Computed values

We ran PBEsol on H at the asymmetric 82° grain boundary (-1 3 -2)/(-1 0 1) in C54 TiSi2 (lowest arrangement found, 4.97 solute atoms per nm², with a the shortest axis and c the longest) (remark: not checked against measurements) and found that its average segregation energy per solute atom relative to the most stable site in bulk TiSi$_{2}$ (negative if bound) is -0.35 eV.